Task: estimate the BEEF-vdW result for Pb₂ScNbO₆ [P4/mmm].
Answer: volume per atom 13.9 Å3/atom